Formula & Symmetry & Functional & Result \\
\hline
GdCoOsSi2 & #119 & DFT (r2SCAN) & nearest neighbours (Co–Si) 2.33 Å; nearest neighbours (Os–Si) 2.33 Å; nearest neighbours (Gd–Si) 3.12 Å \\
KAgS2 & C2/c & r²SCAN+rVV10 & nearest neighbours (S–S) 2.13 Å; nearest neighbours (Ag–S) 2.37 Å; nearest neighbours (K–S) 3.13 Å \\
Ni6AlGe & #123 & DFT (r2SCAN) & nearest neighbours (Ni–Al) 2.49 Å; nearest neighbours (Ni–Ni) 2.49 Å; nearest neighbours (Ni–Ge) 2.50 Å \\
BaRh4Ge6 & #121 & DFT (r2SCAN) & nearest neighbours (Rh–Ge) 2.41 Å; nearest neighbours (Ba–Rh) 3.23 Å \\
AuRhF6 & R-3 & DFT (r2SCAN) & nearest neighbours (Rh–F) 1.95 Å; nearest neighbours (Au–F) 2.17 Å \\
Ag2PbAuBr8 & #10 & r²SCAN+rVV10 & nearest neighbours (Au–Br) 2.51 Å; nearest neighbours (Ag–Br) 2.65 Å; nearest neighbours (Pb–Br) 2.98 Å \\
LaSc2NiIr2Sn3 & Amm2 & DFT (r2SCAN) & nearest neighbours (Ni–Sn) 2.58 Å; nearest neighbours (Ir–Sn) 2.69 Å; nearest neighbours (Sc–Ir) 2.88 Å; nearest neighbours (La–Ir) 2.98 Å \\
C17H17N3O4 & #1 & r²SCAN+rVV10 & nearest neighbours (H–N) 1.02 Å; nearest neighbours (H–O) 1.04 Å; nearest neighbours (C–H) 1.08 Å; nearest neighbours (C–O) 1.23 Å; nearest neighbours (N–N) 1.32 Å; nearest neighbours (C–N) 1.35 Å \\
YCuHfS4 & #74 & DFT (r2SCAN) & nearest neighbours (Cu–S) 2.31 Å; nearest neighbours (Hf–S) 2.54 Å; nearest neighbours (Y–S) 2.69 Å \\
Ti3Pt & Pm-3n & DFT (r2SCAN) & nearest neighbours (Ti–Ti) 2.52 Å; nearest neighbours (Ti–Pt) 2.81 Å \\
VNiRuAl & #216 & DFT (r2SCAN) & nearest neighbours (Ni–Al) 2.55 Å; nearest neighbours (V–Ni) 2.55 Å; nearest neighbours (V–Ru) 2.55 Å \\
CaRh6P4 & #187 & DFT (r2SCAN) & nearest neighbours (Rh–P) 2.34 Å; nearest neighbours (Ca–P) 2.93 Å \\